Calculated properties

V3Zn5Al4 (#139) | DFT-r2SCAN | bulk modulus: 121 GPa